DFT results

Compound	Space group	Functional	Remark	Mixing enthalpy with respect to Cmmm Ti₄N and Cmmm Hf₄N [meV per atom]
Hf₂Ti₂N	#65	N12-SX	doubtful: it includes the strain energy of another functional's geometry	16.94